Simulation summary

| Compound | Symmetry | Functional | Mean Bader basin volume (Li) [Å³] | Mean Bader basin volume (Ta) [Å³] | Mean Bader basin volume (H) [Å³] |
|---|---|---|---|---|---|
| LiTa2H6 | C2/m | r²SCAN | 3.4 | 13.7 | 6.3 |